ε-molybdenum trioxide, under biaxial strain of -1% in the (001) plane by r²SCAN+rVV10 => longest distance from Mo to its first shell of neighbours 1.929 Å, strain normal to the (001) plane 1.458 %
zirconium molybdenum tin sulfide (ZrMoSn2S8) in C2/m, +1.2% strain applied along the [100] axis by r2SCAN meta-GGA => longest distance from Mo to its first shell of neighbours 2.436 Å, mean transverse strain -0.286 %